Calculated properties

* CsZrF5 (space group P4/mmm, No. 123): r2SCAN shifted to the HSE06 gap static refractive index n(0) 1.43, ion-clamped dielectric constant 2.04, index of refraction at 589 nm 1.44, optical birefringence (λ → ∞) 0.041, birefringence at 589 nm 0.043, Abbe number 77
* NbNiRhGa (space group I-4m2, No. 119): DFT (r2SCAN) local magnetic moment on Nb 0.19 Bohr magnetons, local magnetic moment on Ni 0.61 Bohr magnetons, local magnetic moment on Rh 0.18 Bohr magnetons
* cristobalite-type BAsO4 (space group I-4, No. 82): GW (G0W0 from r2SCAN) calculated lowest direct bandgap 8.75 eV, quasi-particle pole strength at the valence band top 0.80, renormalisation factor Z at the conduction-band minimum 0.84, calculated E_gap with SO coupling 8.30 eV, calculated spin-orbit-corrected direct band-gap energy 8.75 eV
* CaCu2O4 (space group I41/amd, No. 141): r2SCAN shifted to the HSE06 gap static refractive index n(0) 2.14, ion-clamped dielectric constant 4.60, index of refraction at 589 nm 2.27, optical birefringence (λ → ∞) 0.634, birefringence at 589 nm 0.758, Abbe number 11
* LaInBi2 (space group P4/mmm, No. 123): r2SCAN+rVV10 compression modulus 55 GPa
* Mg2Pd5Si3 (space group Cmc21): DFT (r2SCAN) maximum ρλ over the transport axes 36.8 ×10⁻¹⁶ Ω m²
* RbAmO2(CO3) (space group P63/mmc, No. 194): DFT (r2SCAN) me* (DOS) 19 m0, electron effective density of states (Nc) at 300 K 2.1e+21 cm^-3, E(next same-spin CB) − E(lowest CB) 0.01 eV, hole mass 1.9 m0, effective hole mass for density of states calculations 3.0 m0, Nv at 300 K 1.3e+20 cm^-3
* Sr4Nb2O9 (space group P63/m, No. 176): hybrid DFT (HSE06) calculated bandgap 5.42 eV
* TiVCr (space group I4mm, No. 107): DFT (r2SCAN) first-neighbor distance r(V–Cr) 2.52 Å, first-neighbor distance r(Ti–Cr) 2.70 Å
* MnAl2 (space group Cmmm): DFT (r2SCAN) logarithmic volume derivative of the magnetic moment 1.20, bulk modulus of elasticity 94.0 GPa
* Tl2Cr3Te6 (space group C2/m, No. 12): r2SCAN+rVV10 local magnetic moment on Tl -0.04 Bohr magnetons
* Mg14GaSb (space group P-6m2, No. 187): DFT (r2SCAN) volume per atom 22.0 A^3/atom
* CdIn4I6 (space group P4/mnc, No. 128): r2SCAN+rVV10 compression modulus 19 GPa
* ZrNb2 (space group I4/mmm, No. 139): DFT (r2SCAN) mean Bader atomic volume of zirconium 17.6 Å3, mean Bader atomic volume of niobium 20.8 Å3
* Mn3Zn10 (space group Fmm2, No. 42): DFT (r2SCAN) volume per atom 14.2 A^3/atom
* ZnCoPuO6 (space group P-31c, No. 163): r2SCAN+U shifted to the HSE06 gap static refractive index n(0) 2.58, ion-clamped dielectric constant 6.67, index of refraction at 589 nm 2.83, optical birefringence (λ → ∞) 0.285, birefringence at 589 nm 0.319, photon energy at which the direct absorption coefficient reaches 1 μm⁻¹ 2.49 eV